We ran G₀W₀@r²SCAN on As2 O6 Tl1 (P-31m) and found that its G0W0/r2SCAN relative band narrowing at EF is -5 %, its G0W0 occupied bandwidth (r2SCAN starting point) is 2.24 eV and its Fermi-level renormalisation factor Z from single-shot GW on r²SCAN is 0.57. We ran GGA-PBEsol on the (211) B2 CuBe surface and found that its vacuum work function is 4.5 eV. We ran r²SCAN+U on Cr2 Nb1 O14 Sb1 Y4 (C2) and found that its ρ is 5.63 g/cm^3 and its E_compound − E_competing phases is 11 meV/atom. We ran r²SCAN+rVV10 on K3NaMg2Si2O8 (Pc) and found that its calculated band-gap energy is 4.8 eV. We ran r²SCAN on Be1 C2 Cr1 (I-42d) and found that its bulk elastic modulus is 173 GPa. When the (11-23) Bi1 Fe1 Hf1 O6 Pb1 surface (R3) is calculated with r²SCAN+U (remark: may be polar), the surface energy per unit area is 1.1 J/m^2. We ran r²SCAN+rVV10 on Rh1 Si2 Y1 (Cmcm) and found that its E_f is -1.0 eV per atom. We ran GGA-PBEsol on Mg3Pd6Sn (P4/mmm) and found that its resistivity ρ at 300 K is 18 μΩ cm.